r2SCAN with HSE06 band edges predicts that a Ni interstitial defect (Ni(i)) in MgO (magnesium oxide) (remark: a lower state may be missing; less sure for a partly filled d or f shell; an unsure finite-size correction; the carriers may be the host's own; a charge may not be stable; the host's gap may be too narrow) has a transition level above valence band (+3/+2) of 0.38 eV and a transition level below conduction band (+3/+2) of 6.16 eV. DFT-r2SCAN predicts that an O atom (bonded to 1 In and 2 Ga; 3.93 Å from the defect) at interstitial H (charge +1; as a hydroxyl; nearest metals Ga at 2.5 Å, Ga at 2.5 Å, Ga at 2.7 Å, Ga at 2.8 Å and Ga at 3.1 Å) in amorphous oxide of In and Ga in the atomic ratio 1:5 (remark: not checked against measurements; a learned potential made the glass; without the cell's charged background, about 0.2 eV higher per unit of positive charge; with the core hole its sign may differ) has an initial-state O 1s binding-energy shift (relative to its element's mean in the defect-free film) of 0.13 eV and an initial-state O 1s binding-energy shift (relative to the same atom without the defect) of 0.24 eV.